With r2SCAN+rVV10, we obtain for SrPdCl6 [F-43m, No. 216] a density of 3.29 g/cc, a formation energy with respect to competing phases of 65 meV/atom and a cohesive energy per atom of 3.21 eV per atom.
With DFT-r2SCAN, we obtain for Ni2CuBe2 [I4mm, No. 107] a density of 7.13 g/cc, a cohesive energy per atom of 4.46 eV per atom and a DOS at EF of 0.287 per eV per atom.
With r2SCAN+rVV10, we obtain for Ca5CuBi3 [P63/mcm, No. 193] a density of 5.69 g/cc, a cohesive energy per atom of 3.40 eV per atom and a DOS at EF of 0.059 per eV per atom.
Calculations on TiMoRe [P-3m1, No. 164] with DFT-PBEsol yield a density of 12.27 g/cc and a DOS at EF of 0.53 per eV per atom.
With r2SCAN+rVV10, we obtain for Cs2BaTe2 [P-3m1] a density of 4.44 g/cc, a formation energy with respect to competing phases of 111 meV/atom and a cohesive energy per atom of 3.25 eV per atom.
With DFT-r2SCAN, we obtain for NbCoP2 [P-6m2, No. 187] a density of 6.41 g/cc, a cohesive energy per atom of 5.25 eV per atom and a DOS at EF of 0.45 per eV per atom.
Calculations on MgAuIn [F-43m, No. 216] with DFT-PBE yield a density of 8.03 g/cc, a formation energy with respect to competing phases of -1 meV/atom, a cohesive energy per atom of 2.69 eV per atom and a DOS at EF of 0.41 per eV per atom.
Calculations on scheelite-type PbWO4 [I41/a] with DFT-r2SCAN yield a density of 8.36 g/cc, a formation energy with respect to competing phases of -66 meV/atom and a cohesive energy per atom of 5.78 eV per atom. In experiments on it, the density is 8.46 g/cm³ (given as specific gravity).
Calculations on GeSbSe2Br [R3m, No. 160] with r2SCAN+rVV10 yield a density of 5.23 g/cc, a formation energy with respect to competing phases of 85 meV/atom and a cohesive energy per atom of 3.06 eV per atom.
With r2SCAN+rVV10, we obtain for KSnVO4 [Cmcm] a density of 3.89 g/cc, a formation energy with respect to competing phases of 90 meV/atom and a cohesive energy per atom of 5.15 eV per atom.
With r2SCAN+rVV10, we obtain for Li2BaCaBi2 [P-3m1] a density of 5.82 g/cc, a formation energy with respect to competing phases of -6 meV/atom and a cohesive energy per atom of 3.14 eV per atom.
Calculations on Li2Zn3Mo4N8 [R-3m, No. 166] with DFT-PBEsol yield a density of 7.35 g/cc.